Computed values

We ran RPBE//rev-vdW-DF2 on AlH$_{2}$I(ads) → AlH$_{2}$(ads) + I(ads) on Al-terminated θ-phase CuAl$_{2}$(001) (remark: this method puts whole depositions too far uphill) and found that its reaction energy E$_{rxn}$, non-interacting separate adsorbates is -0.02 eV.

We ran rev-vdW-DF2 on the reaction CH3I* → CH3* + I* on Al-terminated Al3Ti(110) (remark: not checked against measurements) and found that its reaction energy E$_{rxn}$, non-interacting separate adsorbates is -1.28 eV.